Crystal & Space group & System & Theory & Remark & Result \\
\hline
monoclinic HfO2 & P21/c & Os on Hf's site, net spin 1 μB at charge +3 and 2 μB at charge +2 & r²SCAN & such energies were too low in their lab check & classical (Franck-Condon) emission energy for radiative electron capture at charge +3 3.83 eV \\
alpha-quartz SiO2 & No. 154 & substitutional carbon impurity at the oxygen site, net spin 2 μB at charge 0 and 1 μB at charge -1 & DD-r²SCAN & such values missed their lab check & classical (Franck-Condon) emission energy for radiative electron capture at charge 0 2.22 eV; vertical photoionisation energy for electron release from charge state -1 4.88 eV; vertical emission energy for radiative capture of a hole by the defect in charge state -1 5.70 eV; vertical optical ionization energy, hole to the valence band, initial charge state 0 8.36 eV \\
diamond cubic Si & - & pair made of an interstitial carbon atom and an interstitial hydrogen atom, net spin 0 μB at charge +1 and 1 μB at charge 0 & HISS & such values missed their lab check & classical (Franck-Condon) emission energy for radiative electron capture at charge +1 0.57 eV; vertical photoionisation energy for electron release from charge state 0 0.87 eV; vertical emission energy for radiative capture of a hole by the defect in charge state 0 0.56 eV; vertical optical ionization energy, hole to the valence band, initial charge state +1 0.86 eV \\
4H-SiC & - & interstitial cobalt atom, net spin 2 μB at charge +1 and 1 μB at charge 0, in a metastable form at charge +1 & DD-r²SCAN & one charge is never the lowest (negative U); such values missed their lab check & classical (Franck-Condon) emission energy for radiative electron capture at charge +1 1.34 eV; vertical photoionisation energy for electron release from charge state 0 2.25 eV; vertical emission energy for radiative capture of a hole by the defect in charge state 0 1.26 eV; vertical optical ionization energy, hole to the valence band, initial charge state +1 2.17 eV \\